Calculated properties

Q: What does DFT (PBE) give for ordered Hf₀.₅Zr₀.₅N(110) surface [P4/mmm, #123] (4.5 Å film) (remark: doubtful: it includes the strain energy of another functional's geometry)?
A: The E_surf is 1.38 J/m².